r2SCAN-D4//ωB97X-D3(BJ) gives the gas-phase dissociative electron attachment e⁻ + As(NEtMe)2(OH) → As(NEtMe)(OH)⁻ + NEtMe (remark: not checked against measurements) a thermodynamic threshold (T = 0 K) of 1.52 eV. r2SCAN on r2SCAN+rVV10 geometries gives the reaction Si-Si + HBr → Si-Br + H-Si of one molecule with one Si-Si bond in H12Si108 model of a-Si:H with 10% H (representative site, Si–Si bond 2.29 Å, attacked Si bound to 1 H and 3 Si, leaving Si bound to 4 Si at 103°, 113° and 123° to the bond) (remark: not checked against measurements; a learned potential made the glass; some cells of the glass have a lower form) an energy of the unreacted molecule adjacent to the bond vs. the isolated molecule and guest-free glass of 1.47 eV. HSE gives Si_Al near the a-Al2O3/a-InGa3Zn2O8 interface (z = 1.9 Å into a-Al2O3 (z = 0 at interface 2), bonding neighbors: 4 O) (remark: one site in one model; shallow levels aren't counted) a charge state stable throughout the band gap of amorphous InGa3Zn2O8 of 1 e. r2SCAN+rVV10 predicts that a free-standing (101)-oriented anatase TiO2 film (I41/amd, 6 cation layers thick) (2×1 cell with bare faces: 1 Y substituted for Ti, 1 H_i, 39 Å² cell, dopant layer = 2nd cation layer from the surface) (remark: not checked against measurements) has a solution energy (taking up bixbyite Y2O3 and H2O and giving off rutile TiO2) of 0.482 eV per Y and a change in vacuum-level discontinuity on dopant incorporation (surface near the dopants minus remote surface) of -0.23 eV. r²SCAN predicts that the complex formed by a gallium-site vacancy and substitutional silicon on the gallium site (V_Ga–Si_Ga) in wurtzite gallium mononitride (#186) (charge -1, C1 symmetry, local vibrational mode: the highest of 6 found about its light atoms, mainly a stretch of N-Si) (remark: the defect has a further local mode, which wasn't calculated) has a harmonic vibrational frequency shift on substituting ³⁰Si for the defect's ²⁸Si of -7.4 cm-1 and a change in harmonic vibrational frequency upon ¹⁵N labeling of one ¹⁴N located 1.69 Å from the Si of the defect of -22.6 cm-1. binary-encounter-Bethe (BEB) theory on G0W0 levels//ωB97X-D3(BJ) gives gaseous BCl2(StBu) (name: (tert-butanethiolato)dichloroborane) (remark: not checked against measurements) a total electron-impact ionization cross section at 70 eV of 23.8 Å², a total electron-impact ionization cross section at 100 eV of 22.8 Å², a total electron-impact ionization cross section at 200 eV of 17.6 Å², a total electron-impact ionization cross section at 500 eV of 10.1 Å² and a total electron-impact ionization cross section at 1000 eV of 6.06 Å². LC-ωPBE-D3(BJ)/SMD//B3LYP-D4 predicts that hydrolytic Si–Cl bond cleavage by aqueous acid (H3O⁺) in the Si(SiH3)3–Cl cluster model of halogen-etched Si (etchant 1 mol dm⁻³, 1 additional explicit solvent water, direct route with no adduct) (remark: this method missed its lab check; a structure keeps a stray imaginary mode; with so few waters the separated reactants lie too high, so the etchant seems too reactive) has a relative free energy of the product complex (PC) at 25 °C, with the sum of the isolated reactants set to zero of 77.3 kJ/mol. LAK on r2SCAN geometries predicts that a Ga atom (bonded to 5 O; to 4 O without the defect; 3.36 Å from the defect) at an O vacancy with one H 3.6 Å away (charge -1; as H on metal; the missing O was bonded to 1 In and 2 Ga; the metals nearest to the vacant site are In at 1.5 Å, Ga at 1.7 Å, In at 2.5 Å, Ga at 3.0 Å and Ga at 3.3 Å) in amorphous In-Ga-O with In:Ga = 1:2 (remark: such values missed their lab check; a learned potential made the glass; metals trap two of the electrons, and in HSE06 such forms are almost never as stable as charge +1) has a ⁷¹Ga quadrupolar coupling constant C_Q of -17.9 MHz.